First-principles data

Formula & Case & Functional & Ground-state partial charge on phosphorus from Bader analysis [e] & Bader charge difference Δq of P (defective minus pristine crystal) [e] \\
\hline
gallium phosphide & Li_Ga defect, charge -2, atom: P with 3 Ga at 2.31 Å and 1 Li at 2.35 Å, 2.3 Å from the defect & r2SCAN & -0.89 & -0.09 \\